Computed values

According to LDA on r2SCAN+rVV10 geometries, an unsupported (001) slab of rutile GeO2 (space group P42/mnm) containing 10 cation layers (cell: 2×2, cell area: 78 Å², HF uptake: 4 per face per cell) (remark: not checked against measurements) has a specific surface energy (mean of both faces, relative to the crystal and free HF at 0 K) of 0.40 J m-2, an energy with respect to bulk rutile (P42/mnm) and gas-phase HF at 0 K of 96.7 meV per cation and an adsorption energy per HF relative to the bare film (negative if favorable) of -2.546 eV. According to RPBE on rescaled PBEsol geometries, the (331) Ni surface (Fm-3m, cubic) (unreconstructed (111) vicinal) (remark: not checked against measurements) has a specific surface energy of 1.95 J m-2. In the lab, Ni (Fm-3m) shows a mean surface energy of 2.3 J/m². According to PBEsol on r2SCAN+rVV10 geometries, a free-standing brookite TiO2 nanosheet with (111) faces and 4 cation layers (indexed with a = 9.2 Å, b = 5.4 Å, c = 5.1 Å, coverage of 7 H2O per 74 Å² on each surface) (remark: the same calculation in r2SCAN+rVV10 missed its lab check) has a specific surface energy (mean of both faces, relative to the crystal and free H2O at 0 K) of -0.54 J m-2 and an adsorption energy per H2O relative to the bare film (negative if favorable) of -0.943 eV. According to PBEsol on r2SCAN+rVV10 geometries, a free-standing (211) film of 5 cation layers cut from antipolar orthorhombic (Pbca) Hf0.5Zr0.5O2 (indexed on a 10.0 × 5.2 × 5.1 Å cell, Hf and Zr in alternate planes, at +3% biaxial strain, bare) (remark: not checked against measurements; it may have no barrier to the lower form; only metastable) has a specific surface energy (mean of both faces, relative to the equally strained crystal) of 1.27 J m-2, an E − E_bulk(monoclinic P21/c, unstrained) of 493.7 meV per cation and a magnitude of the vacuum-level offset between the two faces of 0.07 eV. According to HSE06 on r2SCAN+rVV10 geometries, a free-standing 4-cation-layer film of hexagonal P-3m1 La2O3 with (0001) faces (indexed with a = 3.9 Å, b = 3.9 Å, c = 6.1 Å, (2×2) slab, each surface with 1 adsorbed NH3 per 53 Å²) (remark: not checked against measurements) has a specific surface energy (mean of both faces, relative to the crystal and free NH3 at 0 K) of 0.59 J m-2, a ΔE relative to bulk P-3m1 hexagonal phase and free NH3 (0 K) of 245.1 meV per cation and an adsorption energy per NH3 relative to the bare film (negative if favorable) of -0.456 eV. According to one-shot HSE06 on r2SCAN+rVV10 orbitals and geometries, a theta-Al2O3 (001) slab model (space group C2/m, 6 cation layers, no substrate) (Miller indices based on a 11.8 × 2.9 × 5.6 Å unit cell, relaxed in-plane lattice constants, areas taken before relaxation, unpassivated) (remark: not checked against measurements) has a specific surface energy (mean of both faces) of 1.87 J m-2. According to r2SCAN+rVV10, a free-standing (112) film of 16 cation layers cut from tetragonal (P42/nmc) ZrO2 (indexed on a 3.6 × 3.6 × 5.2 Å cell, bare) (remark: not checked against measurements; it may have no barrier to the lower form; only metastable) has a specific surface energy (mean of both faces) of 1.91 J m-2, an energy with respect to the bulk monoclinic (P21/c) phase of 336.0 meV per cation, a ΔE above the lowest-energy configuration found for the same film of 27 meV per cation and a magnitude of the vacuum-level offset between the two faces of 0.01 eV. At the r2SCAN+rVV10 level, an unsupported 5-cation-layer HfO2 (111) slab cleaved from the centrosymmetric orthorhombic Pbcn phase (indexed with a = 4.9 Å, b = 5.7 Å, c = 5.2 Å, coverage of 2 H2O per 48 Å² on each surface) (remark: this method missed its lab check; it may have no barrier to the lower form; only metastable) shows a specific surface energy (mean of both faces, relative to the crystal and free H2O at 0 K) of 0.37 J m-2. At the r2SCAN on r2SCAN+rVV10 geometries level, a free-standing (100) film of 6 cation layers cut from cubic (fluorite, Fm-3m) CeO2 (with 1 × (O replaced by 2 Cl) on each face per 29 Å² cell) (remark: not checked against measurements) shows a specific surface energy (mean of both faces, relative to the crystal and free HCl and H2O at 0 K) of 0.59 J m-2, an energy relative to the bulk cubic (fluorite, Fm-3m) phase and free HCl and H2O at 0 K of 179.8 meV per cation, a ΔE_rxn per O exchanged for 2 Cl (clean-slab reference, HCl consumed, H2O formed, negative if favored) of -1.997 eV and a magnitude of the vacuum-level offset between the two faces of 0.00 eV. According to r2SCAN+rVV10, a free-standing (110) film of 10 cation layers cut from zinc blende (F-43m) ZnO (indexed with a = 4.5 Å, b = 4.5 Å, c = 4.5 Å, (2×2) slab, each surface with 6 adsorbed H2O per 58 Å²) (remark: this method missed its lab check) has a specific surface energy (mean of both faces, relative to the crystal and free H2O at 0 K) of -0.70 J m-2 and an adsorption energy per H2O relative to the bare film (negative if favorable) of -1.242 eV.